Tc-doped 2H-WS2 (P63/mmc) with 4.17% of W sites substituted (7.7×10²⁰ cm⁻³) (bulk layered host, neutral dopants in periodic supercell geometry, lattice held at undoped r2SCAN+rVV10 values, site sym. mm2, w/o SOC) was studied in r2SCAN on r2SCAN+rVV10 geometries (remark: not checked against measurements; another form is close in energy, and other methods may prefer it), where its shift of the valence band edge on doping (aligned at the host's cores) equals -0.049 eV, its spectral weight kept by the valence band edge equals 93 %, its share of the valence band edge on Tc equals 5.3 % and its spin splitting of the valence band edge (minority minus majority) equals 0.048 eV.
O vacancy in the vicinity of the a-SiO2/a-La2O3 interface (a-La2O3, 5.8 Å from interface 2, 3-La-bonded site, EF at a-La2O3 VBM, chemical potential from the O2 molecule) was studied in HSE06 hybrid DFT (remark: one site in one model; not checked against measurements), where its formation energy (charge +1) equals 1.62 eV and its formation energy (charge 0) equals 5.87 eV.
Within harmonic transition-state theory on rev-vdW-DF2, the reaction TaF5* → TaF4* + F* on Al-terminated Al3Ta(110) precovered with 17.2 H per nm² (1.4 nm² cell) (remark: this method missed its lab check on clean surfaces' barriers; the surface itself rearranges; the search may have missed a lower arrangement of the layer; may include a further rebuilding of the surface; any barrier to entering the layer is left out; may be too fast, as any rise to the separated fragments isn't counted) is found to have a log10 of the reaction probability per collision from the gas (300 °C, if the layer doesn't block it) of 0.0.
Within rev-vdW-DF2, the reaction MoO2Br2* → MoO2Br* + Br* on Mo(321) precovered with 7.2 CO per nm² (1.11 nm² cell) (remark: the saddle has no imaginary mode on a rigid slab; the layer rearranges into a higher form than its reference, and a lower one may exist) is found to have a Mo-Br distance in the transition state (breaking bond) of 3.75 Å, a net Bader charge on the adsorbate in the transition state of -2.06 e and a zero-point correction to the forward barrier of -0.01 eV.
Within rev-vdW-DF2, substitutional B on one Al site 5.7 Å below the Al-terminated NiAl(100) surface (remark: this method missed its lab check on pure metals; the clean slab may be magnetic) is found to have a substitution energy (B taken from gaseous BH3 minus 3/2 H2, Al returned to solid Al) of 1.06 eV.
the reaction HCN* → CH* + N* on Mo/Si-terminated tetragonal MoSi2(110) was studied in rev-vdW-DF2, where its C-N distance in the transition state (breaking bond) equals 2.06 Å, its magnitude of the transition state's imaginary frequency (rigid slab) equals 413 cm-1, its net Bader charge on the adsorbate in the transition state equals -2.37 e and its zero-point correction to the forward barrier equals -0.10 eV.
Within r2SCAN+rVV10, a shorted FeCAP made of (001)-oriented Pca21 Hf0.5Zr0.5O2 and Mo(110) electrodes (8 cation planes thick, ordered alloy, bcc Mo strained to fit the film, abrupt single-domain model, polarization counted from cubic fluorite, with Al in place of the metal of the electrode's first plane at its top interface, polarized away from the top interface, planes counted from the interface that the polarization points away from) (remark: not checked against measurements; an electrode reconstructed) is found to have a density of states at the Fermi level in cation plane 7 of 0.0080 per eV per cation and a density of states at the Fermi level in cation plane 8 of 0.16 per eV per cation.
Within LAK on r2SCAN geometries, a Zn atom (with a share of the trapped electrons; neighbours O at 1.99, 2.01 and 2.13 Å; nearest metal Zn at 2.48 Å; 1.72 Å from the defect) at an O vacancy holding one H (charge -1; as H on metal; the missing O was bonded to 4 Zn; nearest metals Zn at 1.6 Å, Zn at 1.7 Å, Zn at 1.7 Å, Zn at 2.2 Å and Zn at 3.5 Å) in amorphous oxide of Ga and Zn in the atomic ratio 1:5 (remark: such values missed their lab check; a learned potential made the glass; metals trap two of the electrons, and in HSE06 such forms are almost never as stable as charge +1) is found to have a quadrupole coupling C_Q of ⁶⁷Zn of 18.8 MHz and a field-gradient asymmetry η of 0.71.
Within r2SCAN+rVV10, a Si dangling bond (backed by three Si) near the interface of HfSiO4 on Si(001) (0.6 Å into the Si from interface 1, the upper (001) face of Si against HfSiO4, total charge 0, reaction: Si-H + H2O → Si-OH + H2) (remark: one path at one site in one model; not checked against measurements) is found to have an energy of the initial state relative to the neutral passivated site alone and H2O in the gas of -1.19 eV, an energy of the transition state relative to the neutral passivated site alone and H2O in the gas of 0.84 eV and an energy of the final state relative to the neutral passivated site alone and H2O in the gas of -0.55 eV.
Within r2SCAN+rVV10, tetragonal (P42/nmc) Hf0.25Zr0.75O2 with Si on 6.25% of the cation sites (stress-free, one quasi-random Zr23Hf7Si2O64 cell) is found to have an effective coordination number of O of 3.0 and a mean bond length of O of 2.075 Å.
Within r2SCAN ΔSCF on r2SCAN+rVV10 geometries, an N atom (in a molecule with no bond to the surface; bonded to N and C) of intact adsorbed benzotriazole on surface-hydroxylated (0001) α-Al2O3 (areal density of bridging OH = 15.3 nm⁻²) (at a coverage of 0.73/nm²) (remark: not checked against measurements) is found to have a core-level N 1s binding-energy shift (relative to N bonded to N and C in gaseous benzotriazole) of -1.18 eV, an initial-state part of the N 1s shift (relative to N bonded to N and C in gaseous benzotriazole) of -0.26 eV and a final-state (screening) part of the N 1s shift (relative to N bonded to N and C in gaseous benzotriazole) of -0.92 eV.
the cleavage by OH⁻ with N(CH3)4⁺ of the Si–N bond of Si(OSiH3)(NH2)2–NHSiH3, a silicon oxynitride cluster, in aqueous medium (associative alternative to the most favorable pathway found, 1 M etchant as a preformed complex, 3 added explicit waters) was studied in ωB97M-V/SMD//B3LYP-D4 (remark: this method missed its lab check; ωB97M-V's Si-N barriers are far below those from measured etch rates), where its Gibbs energy barrier at 25 °C (largest rise from the reactants or any minimum reached first) equals 58.9 kJ/mol.
Within r2SCAN+rVV10, the etch step H2O2(g) → H2O (near the surface, with no covalent bond to it) + O (on the site's neighbour Si and a further Si), with the surface's Si-Si and P-Si parted (the first reaction of H2O2 near the Si-Si back bond of (*Si)2(*SiH)SiH; doped with P; P in place of a subsurface Si, two bonds from the site) on (2×1)-reconstructed Si(100) surface with each dimer atom capped by a single H (simulation cell of 1.18 nm²) (remark: a state is metallic, and so sensitive to the k-mesh; for very heavy doping, and the dopant's effect is uncertain by about 0.1 eV) is found to have a zero-point correction to the reaction energy (from the separated reactants to the product) of 0.00 eV.
The etch step *Ta + *Br → TaBr(g) (the Ta is an adatom, and takes Br from the terrace) on (110) surface of tantalum carrying 0.8 Br per nm² on the terrace (surface area of 1.23 nm² per cell) was studied in RPBE//r2SCAN+rVV10 (remark: not checked against measurements; its electronic state is in doubt; the open-shell product is less sure; the product is barely a minimum), where its desorption energy of the gaseous product equals 5.67 eV.
One impact of a neutral 50 eV Ar atom on AlN(0001) with 0.75 ML NH2 and 0.25 ML NH3 on top Al sites (incident along the normal, on a line that passes 0.88 Å from H 0.5 Å above the top and 0.77 Å from H 0.3 Å above the top, slab at 0 K) was studied in r2SCAN meta-GGA (remark: not checked against measurements; a longer run might end differently; one trajectory, not a mean), where its lasting energy change (of the relaxed slab and whatever left it, at rest, over the untouched slab and the free projectile) equals 7.52 eV.
Within r2SCAN meta-GGA, Cu interstitial at the Te-terminated core of the Frank partial dislocation of interstitial character in cadmium telluride (CdTe) (F-43m) (partial with b = 1/3⟨111⟩ bounding a (111) stacking fault, ξ ∥ ⟨110⟩, lowest-energy core of those found, 1 defect per 18.5 Å of line length) is found to have a distance from Cu to its nearest atom (at the core, charge +1) of 2.43 Å, a Löwdin charge of Cu (at the core, charge +1) of 0.41 e, a distance of its best site from the core's centre (charge +1) of 3.1 Å and an excess Voronoi volume of its best site in the clean core (charge +1) of -0.9 %.